Relaxed structures from a DFT study of interstitial Cl in a stack of amorphous HfO2 and amorphous SiO2 between TiN(001) electrodes with 1.7 more O per nm²

They can include metastable forms and reference structures, such as a clean host or a free molecule. Learned potentials proposed many of the starting structures, and made any amorphous part.

A periodic cell (ClHf35N65O122Si24Ti65), relaxed in r2SCAN:
312
Lattice="10.79 0 0 0 10.79 0 -0.2897 2.055 31.5144" pbc="T T T"
N 6.386 0.25 0.031
N 3.936 1.902 0.04
N 5.538 4.374 0.008
N 4.688 8.506 0.038
N 8.862 9.366 0.021
N 2.25 10.178 0.013
N 8.057 2.702 0.09
Ti 3.486 3.971 0.132
N 9.701 5.233 0.065
Ti 1.004 5.647 0.126
Ti 5.118 6.448 0.131
N 7.188 6.837 0.058
Ti 2.648 8.097 0.125
Ti 4.311 10.585 0.059
Ti 5.964 2.289 0.15
Ti 6.419 0.216 2.127
N 8.476 0.643 2.079
Ti 10.547 1.056 2.057
N 1.814 1.472 2.06
Ti 3.862 1.866 2.117
N 5.98 2.295 2.111
Ti 8.112 2.707 2.111
N 10.129 3.132 2.074
Ti 1.373 3.497 2.117
N 3.478 3.957 2.112
Ti 5.596 4.383 2.149
N 7.632 4.781 2.094
Ti 9.667 5.204 2.11
N 0.978 5.62 2.098
Ti 3.057 6.031 2.114
N 5.143 6.452 2.11
Ti 7.245 6.875 2.11
N 9.285 7.285 2.081
Ti 0.519 7.72 2.12
N 2.635 8.116 2.096
Ti 4.747 8.539 2.131
N 6.811 8.94 2.076
Ti 8.877 9.365 2.096
N 0.152 9.78 2.053
Ti 2.205 10.226 2.1
N 4.313 10.601 2.092
N 10.539 1.059 4.213
N 3.886 1.885 4.237
Ti 5.974 2.291 4.206
N 8.051 2.711 4.229
N 1.396 3.541 4.223
Ti 3.469 3.962 4.217
N 5.558 4.371 4.234
N 9.699 5.202 4.222
Ti 0.993 5.627 4.198
N 3.06 6.036 4.243
Ti 5.13 6.445 4.205
N 7.22 6.858 4.236
N 0.57 7.7 4.21
Ti 2.641 8.104 4.208
N 4.734 8.52 4.219
Ti 6.82 8.94 4.217
N 8.88 9.352 4.205
Ti 0.152 9.773 4.223
N 2.229 10.192 4.214
Ti 4.314 10.604 4.211
N 6.397 11.007 4.215
Ti 8.469 0.643 4.269
Ti 1.819 1.47 4.264
Ti 10.115 3.125 4.27
Ti 7.635 4.78 4.263
Ti 9.291 7.272 4.259
N 8.466 0.631 6.348
N 5.966 2.29 6.331
Ti 1.373 3.554 6.336
N 3.465 3.963 6.332
Ti 5.552 4.377 6.315
Ti 9.698 5.2 6.322
N 0.983 5.625 6.348
N 5.144 6.444 6.328
Ti 0.572 7.695 6.306
N 2.654 8.112 6.329
Ti 4.747 8.51 6.308
Ti 8.884 9.337 6.311
N 0.164 9.766 6.345
Ti 2.238 10.184 6.329
N 4.315 10.595 6.303
Ti 6.4 10.986 6.303
Ti 10.543 1.044 6.354
N 1.812 1.472 6.355
Ti 3.88 1.897 6.384
Ti 8.035 2.716 6.354
N 10.107 3.123 6.378
N 7.625 4.777 6.37
Ti 3.079 6.034 6.395
Ti 7.206 6.848 6.381
N 9.292 7.268 6.376
N 6.819 8.927 6.376
Ti 4.368 10.548 8.316
Ti 8.428 0.589 8.406
Ti 1.776 1.471 8.409
Ti 5.954 2.286 8.432
Ti 10.117 3.181 8.434
N 1.362 3.577 8.448
Ti 3.447 3.971 8.388
N 5.528 4.372 8.364
N 9.706 5.188 8.412
Ti 0.938 5.659 8.446
Ti 5.154 6.466 8.415
N 0.579 7.698 8.413
Ti 2.648 8.152 8.422
N 4.759 8.518 8.357
N 8.903 9.333 8.398
Ti 0.162 9.702 8.422
N 6.396 10.989 8.382
N 10.531 1.037 8.539
Ti 7.609 4.726 8.475
Ti 9.344 7.255 8.472
Ti 6.857 8.971 8.509
N 2.265 10.195 8.457
N 3.863 1.881 8.566
N 8.03 2.688 8.576
N 3.071 6.042 8.563
N 7.227 6.847 8.566
O 5.885 2.344 10.377
O 0.373 9.82 10.425
O 8.47 11.372 10.433
O 1.655 1.78 10.54
O 7.563 4.696 10.494
O 5.173 6.453 10.532
O 2.735 8.057 10.461
O 10.091 3.013 10.624
O 3.133 3.967 10.604
O 1.012 5.765 10.602
O 9.247 7.018 10.581
Hf 3.231 6.128 10.743
O 7.172 8.828 10.656
Cl 4.666 10.255 10.743
Hf 3.817 2.038 10.789
Hf 7.179 6.73 10.791
Hf 10.532 0.936 10.983
Hf 7.779 2.672 11.022
Hf 1.026 3.865 11.39
Hf 2.057 9.7 11.472
Hf 10.473 6.963 12.091
Hf 7.871 10.13 12.066
O 3.083 11.402 12.356
O 6.828 1.158 12.524
O 9.287 1.327 12.542
O 4.603 2.534 12.575
O 1.366 8.098 12.618
O 0.773 10.907 12.598
O 10.56 4.953 12.707
O 2.609 5.491 12.689
O 9.399 8.849 12.695
O 7.888 3.557 12.889
O 7.207 6.708 12.916
O 6.159 9.615 13.126
O 1.705 2.942 13.168
O 5.12 4.901 13.271
Hf 4.93 11.385 13.361
O 4.228 7.673 13.557
Hf 3.567 3.836 13.793
Hf 6.886 4.9 13.97
Hf 2.459 7.089 14.025
Hf 1.816 0.98 14.139
Hf 8.09 1.843 14.123
O 10.17 6.93 14.212
Hf 6.052 7.938 14.192
O 8.353 10.5 14.419
O 3.267 10.256 14.49
O 3.707 1.923 14.712
Hf 10.456 4.846 14.74
Hf 9.832 9.009 14.694
O 9.834 2.894 14.905
O 1.585 5.54 15.148
O 0.221 10.713 15.082
O 6.01 11.623 15.05
O 6.716 3.246 15.285
O 6.088 6.255 15.376
O 1.63 8.405 15.397
O 8.475 5.143 15.616
O 7.978 8.268 15.555
O 4.108 4.142 15.813
O 5.418 9.082 15.855
O 8.248 1.522 16.219
O 1.412 2.019 16.165
Hf 7.159 10.308 16.236
Hf 4.915 2.142 16.346
O 3.421 7.045 16.283
Hf 3.466 9.366 16.277
Hf 10.303 1.218 16.498
O 10.259 8.045 16.731
Hf 4.912 5.698 16.844
Hf 1.309 6.921 16.831
O 10.569 5.535 16.857
Hf 8.586 6.766 16.945
Hf 8.004 3.406 17.033
O 3.5 11.265 16.963
O 9.121 10.317 17.149
O 6.144 11.633 17.532
O 6.096 4.042 17.614
O 9.924 2.902 17.659
O 6.713 6.784 17.82
Hf 2.189 1.688 18.035
O 1.542 8.633 18.14
O 0.576 11.156 18.112
O 4.06 2.673 18.245
O 6.95 9.388 18.172
O 8.614 4.995 18.374
Hf 10.301 9.32 18.413
O 4.092 9.114 18.524
Hf -0.011 4.428 18.629
O 1.518 5.923 18.66
O 4.342 6.347 18.681
O 7.522 2.312 18.985
O 9.145 7.532 19.011
O 1.481 3.259 19.058
Hf 5.691 8.009 19.057
Hf 7.088 11.073 19.275
Hf 5.729 3.19 19.378
Hf 2.512 9.266 19.778
O 9.026 10.442 19.949
O 2.756 11.4 19.892
Hf 2.888 5.82 20.107
Hf 8.341 6.031 20.143
O 5.405 12.065 20.148
O 0.459 9.373 20.398
O 6.98 4.391 20.629
O 4.527 4.608 20.632
O 10.099 4.865 20.588
O 6.34 9.461 20.59
O 6.227 6.761 20.654
O 3.076 7.663 20.722
Si 3.981 11.758 20.888
Si 10.02 10.104 21.208
Si 5.831 5.324 21.331
O 1.68 5.222 21.58
O 4.17 10.304 21.616
O 3.815 2.2 21.922
Si 0.255 4.618 21.972
Si 5.725 9.866 22.025
O 10.58 11.39 21.967
O 8.349 6.314 22.074
O 0.372 3.045 22.304
O 9.296 9.121 22.271
O 6.546 11.182 22.518
O 5.696 5.235 22.918
Si 0.463 1.619 23.017
O 5.659 8.773 23.201
O 10.33 5.254 23.276
O 2.004 11.962 23.293
Si 3.398 1.945 23.505
O 6.572 2.841 23.535
Si 8.891 5.961 23.54
O 0.649 8.505 23.595
Si 9.824 8.702 23.763
Si 6.24 12.079 23.857
O 3.204 9.226 23.991
Si 6.396 4.357 24.11
O 4.635 11.89 24.133
O 9.112 7.367 24.303
O 3.212 3.24 24.442
O 7.849 5.021 24.364
Si 4.63 8.591 24.441
O 10.543 12.282 24.459
Si 1.776 8.923 24.689
O 4.339 7.033 24.765
O 9.565 9.884 24.82
O 7.109 11.491 25.04
O 5.412 4.301 25.395
O 1.276 10.261 25.424
Si -0.185 10.97 25.438
O 1.974 7.701 25.737
Si 3.858 3.952 25.772
O 5.152 9.216 25.841
Si 3.302 6.819 26.021
O 2.968 5.268 26.058
Si 7.188 11.581 26.665
O 7.911 2.202 26.949
O 10.276 11.359 26.933
O 3.76 3.143 27.149
O 7.89 10.2 27.136
O 5.655 11.743 27.18
O 4.018 7.391 27.364
Si 4.935 8.74 27.407
O 8.227 4.797 27.576
O 8.682 7.485 27.595
O 1.723 12.432 27.634
O 10.209 3.013 27.835
Si 8.605 3.259 27.974
Si 0.143 12.365 28.029
O 6.332 8.466 28.127
Si 7.922 8.871 28.095
O 4.178 9.906 28.259
Si 2.843 2.551 28.365
Si 8.544 6.111 28.513
Si 5.02 11.281 28.597
O 3.953 12.399 29.195
O 2.095 3.512 29.397
O 9.807 5.626 29.427
O 8.1 2.893 29.459
O 7.344 6.482 29.54
O 8.68 9.266 29.458
O -0.074 11.778 29.488
O 6.253 11.037 29.566
Ti 9.892 5.236 31.25
Ti 8.155 2.733 31.28
Ti 1.611 3.544 31.27
Ti 8.959 9.315 31.271
Ti -0.128 11.805 31.334
Ti 7.293 6.807 31.353
Ti 6.511 11.023 31.426
N 10.274 3.152 31.494
N 1.135 5.605 31.49
N 2.771 8.091 31.478
N 0.277 9.734 31.509

A periodic cell (ClHf35N65O122Si24Ti65), relaxed in r2SCAN:
312
Lattice="10.79 0 0 0 10.79 0 -0.2897 2.055 31.5144" pbc="T T T"
N 6.373 0.244 0.022
N 3.921 1.89 0.025
N 9.682 5.223 0.045
N 7.172 6.828 0.036
N 4.671 8.496 0.016
N 8.851 9.358 0.001
N 2.239 10.169 -0.001
Ti 4.294 10.58 0.034
Ti 5.948 2.279 0.134
N 8.044 2.694 0.07
Ti 3.473 3.959 0.108
Ti 0.987 5.635 0.102
Ti 5.1 6.435 0.104
Ti 2.635 8.087 0.099
Ti 10.525 1.044 2.038
N 1.795 1.457 2.041
N 0.135 9.767 2.034
Ti 6.404 0.206 2.111
N 8.459 0.629 2.065
Ti 3.85 1.853 2.096
N 5.963 2.281 2.098
Ti 8.092 2.691 2.087
N 10.11 3.118 2.06
Ti 1.351 3.482 2.097
N 3.46 3.942 2.09
Ti 5.581 4.367 2.128
N 7.614 4.767 2.075
Ti 9.648 5.188 2.088
N 0.96 5.605 2.072
Ti 3.04 6.013 2.089
N 5.127 6.438 2.083
Ti 7.229 6.861 2.088
N 9.267 7.271 2.062
Ti 0.499 7.703 2.097
N 2.617 8.101 2.066
Ti 4.731 8.527 2.109
N 6.793 8.927 2.055
Ti 8.859 9.352 2.079
Ti 2.186 10.212 2.083
N 4.297 10.587 2.07
N 10.519 1.039 4.198
Ti 1.8 1.45 4.234
N 3.867 1.864 4.223
Ti 5.954 2.27 4.189
N 8.031 2.69 4.218
N 1.378 3.52 4.201
Ti 3.452 3.937 4.195
N 5.539 4.351 4.21
Ti 7.618 4.76 4.244
N 9.681 5.182 4.199
Ti 0.972 5.604 4.165
N 3.041 6.015 4.208
Ti 5.113 6.426 4.181
N 7.201 6.84 4.211
Ti 9.271 7.254 4.239
N 0.549 7.679 4.183
Ti 2.619 8.085 4.18
N 4.714 8.502 4.191
Ti 6.802 8.923 4.187
N 8.859 9.334 4.189
Ti 0.128 9.754 4.201
N 2.208 10.172 4.186
Ti 4.295 10.587 4.193
N 6.378 10.988 4.201
Ti 8.448 0.627 4.257
Ti 10.096 3.103 4.259
N 8.442 0.607 6.344
Ti 10.519 1.013 6.342
N 1.791 1.445 6.342
N 5.944 2.264 6.321
Ti 1.358 3.519 6.311
N 3.448 3.934 6.305
Ti 5.531 4.353 6.291
N 7.607 4.757 6.333
Ti 9.686 5.177 6.3
N 0.966 5.595 6.319
Ti 3.06 6.003 6.345
N 5.122 6.42 6.293
Ti 0.546 7.67 6.275
N 2.631 8.086 6.285
Ti 4.728 8.486 6.272
Ti 8.857 9.316 6.293
N 0.137 9.739 6.329
Ti 2.204 10.163 6.291
N 4.291 10.571 6.282
Ti 6.381 10.96 6.293
Ti 3.864 1.872 6.379
Ti 8.009 2.69 6.361
N 10.089 3.095 6.356
Ti 7.187 6.831 6.356
N 9.272 7.243 6.361
N 6.796 8.906 6.353
N 5.508 4.343 8.347
N 4.732 8.493 8.328
Ti 4.335 10.504 8.287
Ti 8.394 0.55 8.418
Ti 1.786 1.438 8.409
Ti 5.897 2.258 8.406
Ti 10.113 3.145 8.392
N 1.353 3.538 8.418
Ti 3.434 3.946 8.351
Ti 7.586 4.721 8.397
N 9.693 5.158 8.395
Ti 0.932 5.613 8.435
Ti 5.123 6.446 8.371
N 0.557 7.657 8.379
Ti 2.606 8.108 8.358
N 8.875 9.309 8.372
Ti 0.133 9.673 8.413
N 2.219 10.154 8.397
N 6.355 10.962 8.393
N 10.522 1 8.547
N 3.059 6.003 8.479
N 7.208 6.824 8.532
Ti 9.339 7.219 8.465
Ti 6.828 8.955 8.529
N 3.844 1.849 8.582
N 8 2.672 8.554
O 2.656 7.971 10.341
O 7.566 4.697 10.432
O 0.185 9.718 10.447
O 8.408 11.419 10.437
O 1.676 1.812 10.537
O 5.842 2.347 10.516
O 1.097 5.583 10.496
O 5.146 6.422 10.486
O 9.219 6.981 10.628
O 7.133 8.815 10.552
O 10.047 2.915 10.659
O 3.187 3.946 10.671
Hf 3.201 6.079 10.726
Hf 7.135 6.708 10.715
Cl 4.352 10.279 10.72
Hf 3.861 2.044 10.802
Hf 7.798 2.746 10.798
Hf 10.592 0.835 10.939
Hf 0.998 3.79 11.319
Hf 1.854 9.303 11.582
Hf 7.825 10.069 12.089
Hf 10.052 6.823 12.4
O 1.198 11.031 12.471
O 1.005 7.789 12.567
O 9.376 11.527 12.578
O 3.655 1.286 12.673
O 10.545 4.85 12.688
O 2.971 5.885 12.738
O 7.926 3.247 12.833
O 7.288 6.252 12.83
O 6.615 11.547 12.816
O 3.369 8.955 12.941
O 9.077 8.569 13.027
O 6.154 9.056 12.952
O 1.725 3.205 13.226
O 5.083 4.21 13.221
Hf 4.784 10.568 13.413
Hf 6.806 4.409 14.03
Hf 8.38 1.62 14.067
Hf 3.318 4.245 14.119
Hf 2.66 7.44 14.055
Hf 1.893 1.202 14.206
Hf 6.671 7.615 14.166
O 9.661 6.457 14.527
O 4.74 7.11 14.468
O 8.203 10.376 14.47
O 10.224 2.486 14.609
Hf 10.607 4.496 14.708
O 3.07 10.46 14.841
O 3.615 2.364 14.912
O 0.251 10.732 14.937
O 1.757 5.529 14.995
Hf 9.9 8.959 14.999
O 0.996 8.157 15.11
O 6.561 2.765 15.249
O 5.531 10.468 15.322
O 6.714 5.954 15.543
O 8.598 4.327 15.589
O 7.956 8.22 15.661
O 4.203 4.59 15.936
O 8.449 1.351 16.129
O 3.129 7.599 16.239
O 1.489 2.044 16.26
Hf 7.307 10.28 16.352
Hf 10.498 1.084 16.523
Hf 4.847 2.49 16.487
Hf 4.885 6.376 16.547
Hf 3.972 9.69 16.526
Hf 8.584 6.257 16.575
O -0.094 5.237 16.683
Hf 1.194 6.895 16.766
O 5.571 8.401 16.775
O 9.435 10.049 16.875
O 10.084 7.687 16.973
Hf 7.941 3.028 17.226
O 3.776 11.578 17.167
O 6.433 1.151 17.488
O 6.157 3.981 17.599
O 9.926 2.712 17.692
O 0.757 11.053 18.112
Hf 2.22 1.742 18.191
O 7.221 6.861 18.202
O 3.943 3.003 18.33
O 8.731 4.936 18.261
O 1.388 8.473 18.267
O 7.228 9.626 18.29
O 1.561 5.767 18.5
O 4.403 6.557 18.484
Hf -0.015 4.337 18.602
Hf 10.239 9.162 18.555
O 4.085 9.374 18.621
Hf 5.81 8.158 18.954
O 7.563 2.451 19.258
O 1.356 3.142 19.252
Hf 5.662 3.396 19.424
Hf 7.111 11.272 19.433
O 9.439 7.707 19.602
Hf 2.409 9.356 19.768
O 9.065 10.677 19.93
Hf 2.893 5.947 19.983
Hf 8.316 6.153 19.967
O 2.731 11.496 19.983
O 5.331 1.431 20.108
O 10.057 4.87 20.508
O 0.48 9.614 20.483
O 6.895 4.586 20.584
O 4.486 4.806 20.608
O 6.338 9.611 20.586
O 6.03 6.992 20.657
O 2.999 7.763 20.666
Si 3.974 11.865 20.939
Si 10.02 10.351 21.222
Si 5.8 5.546 21.334
O 1.644 5.378 21.419
O 4.188 10.43 21.68
Si 0.233 4.774 21.879
O 3.833 2.326 21.957
O 8.15 6.385 21.957
Si 5.731 9.965 22.035
O 10.526 11.66 21.978
O 9.258 9.38 22.266
O 0.445 3.267 22.431
O 6.557 11.303 22.493
O 5.628 5.323 22.91
Si 0.475 1.805 23.058
O 10.278 5.506 23.117
O 5.675 8.884 23.222
O 2.003 12.072 23.301
Si 8.797 6.118 23.387
Si 3.402 2.043 23.526
O 6.577 2.942 23.549
O 0.601 8.609 23.568
Si 9.777 8.849 23.715
Si 6.243 12.181 23.847
O 3.184 9.286 23.965
Si 6.383 4.474 24.085
O 4.643 11.983 24.145
O 8.994 7.526 24.168
O 7.833 5.155 24.298
Si 4.615 8.677 24.43
O -0.217 1.613 24.508
O 3.212 3.322 24.481
Si 1.746 8.992 24.651
O 4.332 7.118 24.766
O 9.56 9.992 24.828
O 7.101 11.547 25.019
O 5.422 4.404 25.398
O 1.284 10.333 25.41
Si -0.17 11.056 25.434
O 1.939 7.759 25.692
Si 3.876 4.045 25.788
O 5.119 9.303 25.841
Si 3.274 6.9 26.002
O 2.967 5.345 26.079
Si 7.19 11.616 26.638
O 7.94 2.221 26.93
O 10.291 11.399 26.945
O 7.878 10.23 27.117
O 3.783 3.231 27.172
O 5.667 11.804 27.181
O 3.967 7.478 27.359
Si 4.907 8.806 27.395
O 8.216 4.811 27.561
O 8.654 7.505 27.574
O 1.744 12.483 27.629
O 10.22 3.053 27.856
Si 8.612 3.279 27.957
Si 0.163 12.406 28.024
O 6.305 8.503 28.109
Si 7.898 8.897 28.064
O 4.169 9.973 28.263
Si 2.857 2.61 28.359
Si 8.524 6.131 28.485
Si 5.026 11.336 28.588
O 3.967 12.459 29.2
O 8.092 2.901 29.44
O 2.081 3.543 29.399
O 9.787 5.643 29.408
O 8.66 9.275 29.437
O 7.323 6.49 29.52
O -0.056 11.801 29.481
O 6.253 11.064 29.559
Ti 9.87 5.232 31.217
Ti 8.941 9.309 31.241
Ti 8.142 2.724 31.251
Ti 1.594 3.54 31.257
Ti 7.275 6.801 31.329
Ti -0.144 11.795 31.312
Ti 6.497 11.013 31.41
N 10.253 3.145 31.482
N 1.115 5.595 31.474
N 5.231 6.416 31.502
N 2.755 8.08 31.453
N 0.259 9.725 31.487

A periodic cell (Hf35N65O122Si24Ti65), relaxed in r2SCAN:
311
Lattice="10.79 0 0 0 10.79 0 -0.2897 2.055 31.5144" pbc="T T T"
N 6.391 0.281 0.045
N 3.938 1.929 0.047
N 5.539 4.401 0.016
N 0.568 7.708 -0.002
N 4.689 8.534 0.049
N 8.867 9.395 0.023
N 2.255 10.208 0.026
N 8.064 2.73 0.091
Ti 3.491 3.999 0.136
N 9.7 5.263 0.066
Ti 1.005 5.677 0.128
Ti 5.12 6.475 0.134
N 7.191 6.866 0.06
Ti 2.654 8.127 0.128
Ti 4.313 10.62 0.065
Ti 5.969 2.317 0.161
Ti 6.426 0.247 2.141
N 8.48 0.67 2.092
Ti 10.544 1.085 2.063
N 1.815 1.499 2.068
Ti 3.871 1.897 2.121
N 5.984 2.323 2.125
Ti 8.111 2.732 2.108
N 10.13 3.159 2.083
Ti 1.372 3.522 2.125
N 3.48 3.983 2.115
N 7.635 4.808 2.1
Ti 9.668 5.23 2.115
N 0.979 5.647 2.097
Ti 3.06 6.055 2.116
N 5.147 6.48 2.113
Ti 7.25 6.902 2.112
N 9.286 7.313 2.087
Ti 0.516 7.746 2.124
N 2.637 8.143 2.095
Ti 4.753 8.57 2.141
N 6.814 8.968 2.082
Ti 8.878 9.392 2.104
N 0.154 9.808 2.059
Ti 2.205 10.255 2.113
N 4.317 10.63 2.102
Ti 5.603 4.408 2.158
N 10.54 1.083 4.226
Ti 5.981 2.314 4.212
N 8.054 2.734 4.247
N 1.398 3.566 4.228
Ti 3.472 3.98 4.218
N 5.561 4.397 4.238
N 9.702 5.228 4.225
Ti 0.992 5.651 4.195
N 3.064 6.06 4.238
Ti 5.138 6.473 4.211
N 7.224 6.886 4.243
N 0.571 7.726 4.21
Ti 2.646 8.133 4.212
N 4.738 8.549 4.225
Ti 6.824 8.967 4.216
N 8.882 9.379 4.219
Ti 0.154 9.8 4.227
N 2.232 10.218 4.215
Ti 4.316 10.636 4.221
N 6.401 11.032 4.234
Ti 8.47 0.672 4.29
Ti 1.82 1.497 4.266
N 3.89 1.91 4.257
Ti 10.116 3.147 4.281
Ti 7.643 4.806 4.27
Ti 9.29 7.299 4.267
N 5.97 2.312 6.343
Ti 1.383 3.573 6.339
N 3.471 3.988 6.328
Ti 5.552 4.405 6.318
Ti 9.707 5.228 6.323
N 0.987 5.646 6.342
N 5.147 6.468 6.323
Ti 0.572 7.721 6.304
N 2.66 8.137 6.311
Ti 4.761 8.528 6.301
Ti 8.887 9.361 6.328
Ti 2.224 10.215 6.314
N 4.32 10.623 6.336
Ti 6.417 11.006 6.324
N 8.468 0.651 6.373
Ti 10.536 1.056 6.372
N 1.813 1.496 6.363
Ti 3.895 1.933 6.424
Ti 8.028 2.736 6.406
N 10.111 3.144 6.38
N 7.63 4.807 6.361
Ti 3.083 6.051 6.376
Ti 7.21 6.881 6.396
N 9.295 7.292 6.389
N 6.822 8.953 6.387
N 0.164 9.787 6.362
Ti 4.363 10.538 8.306
Ti 8.428 0.576 8.446
Ti 1.782 1.48 8.422
Ti 5.948 2.311 8.428
Ti 10.13 3.2 8.415
Ti 3.457 4.011 8.387
N 5.531 4.392 8.38
Ti 7.608 4.79 8.427
N 9.712 5.211 8.419
Ti 0.938 5.679 8.446
Ti 5.162 6.491 8.402
N 0.587 7.711 8.414
Ti 2.649 8.181 8.377
N 4.766 8.563 8.388
N 8.909 9.351 8.418
N 2.273 10.217 8.443
N 6.372 11.005 8.448
N 1.368 3.596 8.466
N 3.076 6.072 8.503
Ti 9.348 7.279 8.489
Ti 0.184 9.709 8.456
N 10.544 1.041 8.575
N 3.875 1.887 8.593
N 8.033 2.72 8.576
N 7.232 6.876 8.585
Ti 6.835 8.997 8.567
O 2.807 8.121 10.359
O 1.693 1.837 10.537
O 5.884 2.363 10.546
O 7.587 4.758 10.491
O 1.082 5.693 10.517
O 5.162 6.452 10.527
O 0.381 9.788 10.482
O 8.452 11.434 10.476
Hf 3.893 2.067 10.647
O 3.209 4.001 10.613
O 7.137 8.861 10.605
O 10.082 2.955 10.669
Hf 3.201 6.171 10.695
O 9.231 7.024 10.658
Hf 7.842 2.796 10.755
Hf 7.138 6.751 10.789
Hf 10.625 0.86 10.941
Hf 1.06 3.828 11.259
Hf 2.141 9.524 11.605
O 3.815 11.044 11.633
Hf 7.869 10.065 12.123
Hf 10.253 6.887 12.305
O 1.169 7.905 12.497
O 1.218 11.114 12.553
O 9.421 11.533 12.596
O 10.645 4.876 12.67
O 2.866 5.771 12.682
O 7.974 3.259 12.836
O 6.579 11.52 12.828
O 7.113 6.315 12.941
O 9.264 8.629 12.956
O 3.561 8.795 12.965
O 6.185 9.025 12.995
O 1.838 3.068 13.102
O 5.094 4.094 13.128
Hf 4.825 10.507 13.349
Hf 8.47 1.662 14.04
Hf 3.327 4.175 13.982
Hf 6.795 4.423 13.967
Hf 2.579 7.352 14.005
Hf 1.746 1.168 14.306
Hf 6.385 7.59 14.334
O 8.215 10.384 14.435
O 9.67 6.474 14.462
O 4.569 6.713 14.473
O 3.75 2.071 14.551
O 10.326 2.481 14.59
Hf 10.575 4.547 14.675
O 2.999 10.386 14.759
Hf 9.836 8.903 14.945
O 1.709 5.458 14.962
O 0.19 10.695 15.027
O 0.938 8.11 15.068
O 6.539 2.771 15.233
O 5.508 10.26 15.326
O 8.581 4.314 15.531
O 6.647 5.859 15.602
O 7.891 8.196 15.61
O 4.045 4.308 15.889
O 8.459 1.38 16.088
O 3.044 7.505 16.214
O 1.498 2.014 16.292
Hf 7.319 10.366 16.294
Hf 4.795 2.358 16.355
Hf 3.903 9.559 16.448
Hf 4.769 6.109 16.562
Hf 8.538 6.248 16.552
O 5.44 8.11 16.65
Hf 10.467 11.849 16.611
O 10.629 5.241 16.676
Hf 1.135 6.88 16.747
O 10.021 7.694 16.941
O 9.333 10.067 16.961
O 3.729 11.479 17.077
Hf 7.865 3.049 17.174
O 6.395 1.196 17.388
O 6.072 4.017 17.558
O 9.861 2.7 17.69
O 0.736 11.014 18.147
Hf 2.238 1.698 18.209
O 8.67 4.907 18.227
O 7.227 6.868 18.212
O 1.34 8.434 18.238
O 6.981 9.63 18.173
O 3.933 2.896 18.271
O 1.514 5.734 18.483
O 4.336 6.435 18.478
O 4.015 9.28 18.536
Hf -0.063 4.31 18.583
Hf 10.203 9.114 18.554
Hf 5.727 8.059 18.883
O 7.494 2.408 19.197
O 1.328 3.111 19.211
Hf 5.614 3.349 19.371
Hf 7.052 11.213 19.39
O 9.433 7.647 19.594
Hf 2.367 9.313 19.735
O 8.992 10.596 19.918
Hf 2.825 5.89 19.983
Hf 8.272 6.118 19.956
O 2.722 11.438 19.983
O 5.302 1.371 20.081
O 6.84 4.551 20.542
O 9.999 4.817 20.488
O 0.439 9.568 20.471
O 4.42 4.728 20.581
O 5.939 6.943 20.623
O 2.947 7.718 20.631
O 6.32 9.553 20.554
Si 3.965 11.803 20.945
Si 9.973 10.3 21.21
Si 5.729 5.49 21.295
O 1.578 5.334 21.414
O 4.181 10.366 21.667
Si 0.168 4.723 21.867
O 8.096 6.372 21.936
O 10.487 11.62 21.941
O 3.821 2.269 21.953
Si 5.728 9.902 22.015
O 9.231 9.341 22.275
O 0.392 3.218 22.411
O 6.537 11.246 22.489
O 5.573 5.276 22.873
Si 0.437 1.755 23.035
O 10.213 5.458 23.096
O 5.665 8.83 23.21
O 1.97 12.033 23.269
Si 8.741 6.091 23.368
Si 3.373 1.994 23.523
O 6.533 2.901 23.508
O 0.58 8.567 23.573
Si 9.756 8.809 23.726
Si 6.218 12.139 23.835
O 3.168 9.245 23.95
Si 6.334 4.431 24.048
O 4.617 11.934 24.137
O 8.961 7.488 24.161
O 7.776 5.123 24.267
Si 4.604 8.645 24.423
O 3.174 3.269 24.482
O 10.541 12.35 24.484
Si 1.734 8.958 24.647
O 4.327 7.087 24.766
O 9.547 9.946 24.847
O 7.089 11.552 25.022
O 5.386 4.36 25.367
O 1.274 10.306 25.398
Si -0.184 11.022 25.438
O 1.935 7.734 25.695
Si 3.846 4.009 25.779
O 5.103 9.287 25.828
Si 3.272 6.875 26.006
O 2.951 5.321 26.066
Si 7.183 11.626 26.645
O 7.925 2.235 26.941
O 10.296 11.392 26.946
O 7.879 10.244 27.124
O 3.772 3.215 27.173
O 5.66 11.798 27.188
O 3.97 7.463 27.355
Si 4.906 8.798 27.39
O 8.225 4.829 27.581
O 8.67 7.522 27.591
O 1.738 12.481 27.642
O 10.216 3.05 27.847
Si 8.611 3.291 27.967
Si 0.158 12.404 28.032
O 6.311 8.504 28.095
Si 7.903 8.91 28.076
O 4.174 9.964 28.266
Si 2.855 2.604 28.373
Si 8.538 6.149 28.508
Si 5.026 11.33 28.601
O 3.964 12.453 29.209
O 2.093 3.551 29.412
O 9.801 5.665 29.429
O 8.659 9.3 29.449
O 8.103 2.92 29.456
O 7.34 6.52 29.542
O -0.057 11.818 29.497
O 6.252 11.075 29.577
Ti 9.888 5.268 31.245
Ti 8.159 2.759 31.269
Ti 1.614 3.574 31.272
Ti 8.953 9.345 31.256
Ti -0.128 11.832 31.336
Ti 7.295 6.839 31.354
Ti 6.511 11.052 31.433
N 10.272 3.181 31.502
N 1.135 5.633 31.499
N 2.773 8.12 31.48
